Q: What does one-shot HSE06 on r2SCAN+rVV10 orbitals and geometries give for a free-standing (101) film of 4 cation layers cut from polar orthorhombic (Pca21) ZrO2 (polar axis c, with 1 × (F⁻ added on the positive face and O replaced by F on the negative face) per 37 Å² cell) (remark: not checked against measurements; the k-mesh can miss a band edge)?
A: The ionisation energy (polarization's positive face) is 7.57 eV, the ionisation energy (polarization's negative face) is 8.26 eV, the electron affinity (polarization's positive face) is 2.31 eV, the electron affinity (polarization's negative face) is 3.00 eV and the calculated band gap (counting any surface states) is 5.26 eV.

Q: What does HSE06 on r2SCAN+rVV10 geometries give for a free-standing (111) film of 2 cation layers cut from monoclinic (P21/c) HfO2 (bare) (remark: not checked against measurements; the k-mesh can miss a band edge)?
A: The ionisation energy (mean of both faces) is 7.88 eV, the electron affinity (mean of both faces) is 2.19 eV and the calculated band gap (counting any surface states) is 5.69 eV.

Q: What does r2SCAN+rVV10 give for a free-standing (001) film of 6 cation layers cut from monoclinic (P21/c) Hf0.5Zr0.5O2 (Hf and Zr in alternate planes, with 1 H2O taken up on each face per 27 Å² cell) (remark: not checked against measurements; sensitive to the arrangement of H; the k-mesh can miss a band edge)?
A: The ionisation energy (face with the higher vacuum level) is 7.12 eV, the ionisation energy (face with the lower vacuum level) is 7.02 eV, the electron affinity (face with the higher vacuum level) is 2.73 eV, the electron affinity (face with the lower vacuum level) is 2.63 eV and the calculated band gap (counting any surface states) is 4.38 eV.

Task: estimate the one-shot HSE06 on r2SCAN+rVV10 orbitals and geometries result for a freestanding (100) film of cubic-phase CeO$_{2}$ (fluorite, space group Fm-3m) with a thickness of 3 cation layers (clean surface) (remark: this method missed its lab check; the k-mesh can miss a band edge).
Answer: ionisation energy (from the bulk band edge, mean of both faces) 8.03 eV